Computed values

wurtzite AlN alloyed with Sb at 16.7% of the cation sites, zero pressure, one Al40Sb8N48 SQS
functional: r²SCAN+rVV10
clamped static relative permittivity perpendicular to the c axis: 14.95
static relative permittivity εr along c at constant strain: 18.22

wurtzite-structure AlN containing 4.17 at.% beryllium and 4.17 at.% silicon relative to total cations, zero pressure, one Al44Be2Si2N48 SQS
functional: r2SCAN
clamped static relative permittivity perpendicular to the c axis: 7.97
static relative permittivity εr along c at constant strain: 9.38

wurtzite-structure AlN containing 8.33 at.% zinc and 8.33 at.% zirconium relative to total cations, (0001) film, +2% epitaxial strain, one Al40Zn4Zr4N48 SQS supercell
functional: r²SCAN+rVV10
remark: not checked against measurements
clamped static relative permittivity perpendicular to the c axis: 9.20
static relative permittivity εr along c at constant strain: 12.35

wurtzite GaN with Sr on 4.17% of the cation sites and Si on 4.17% of the cation sites, stress-free, one quasi-random Ga44Sr2Si2N48 cell
functional: PBEsol
remark: not checked against measurements
clamped static relative permittivity perpendicular to the c axis: 10.50
static relative permittivity εr along c at constant strain: 11.64

wurtzite AlN alloyed with Lu at 33.3% of the cation sites, (0001) film, -2% epitaxial strain, one Al32Lu16N48 SQS supercell
functional: r2SCAN
remark: not checked against measurements
clamped static relative permittivity perpendicular to the c axis: 9.14
static relative permittivity εr along c at constant strain: 11.16

wurtzite AlN alloyed with La at 33.3% of the cation sites, zero pressure, one Al32La16N48 SQS
functional: LDA
clamped static relative permittivity perpendicular to the c axis: 16.89
static relative permittivity εr along c at constant strain: 18.40

wurtzite AlN alloyed with La at 16.7% of the cation sites, (0001) film, +3% epitaxial strain, one Al40La8N48 SQS supercell
functional: LDA
remark: not checked against measurements
clamped static relative permittivity perpendicular to the c axis: 12.34
static relative permittivity εr along c at constant strain: 14.38

wurtzite GaN alloyed with La at 16.7% of the cation sites, zero pressure, one Ga40La8N48 SQS
functional: r²SCAN+rVV10
remark: not checked against measurements
clamped static relative permittivity perpendicular to the c axis: 12.75
static relative permittivity εr along c at constant strain: 14.41

wurtzite ZnO alloyed with Ca at 33.3% of the cation sites, zero pressure, one Zn32Ca16O48 SQS
functional: r2SCAN
remark: not checked against measurements
clamped static relative permittivity perpendicular to the c axis: 8.35
static relative permittivity εr along c at constant strain: 10.99

hafnium-doped wurtzite AlN (12.5% of the cation sites) with 4.17% compensating cation vacancies, zero pressure, one Al40Hf6N48 SQS
functional: HSE06
clamped static relative permittivity perpendicular to the c axis: 8.44
static relative permittivity εr along c at constant strain: 12.88

wurtzite AlN with B on 4.17% of the cation sites, (0001) film at 0% biaxial strain, one quasi-random Al46B2N48 cell
functional: r2SCAN
remark: not checked against measurements
clamped static relative permittivity perpendicular to the c axis: 8.01
static relative permittivity εr along c at constant strain: 9.35

wurtzite-structure ZnO containing 4.17 at.% sodium and 4.17 at.% yttrium relative to total cations, zero pressure, one Zn44Na2Y2O48 SQS
functional: PBEsol
remark: not checked against measurements
clamped static relative permittivity perpendicular to the c axis: 9.71
static relative permittivity εr along c at constant strain: 11.24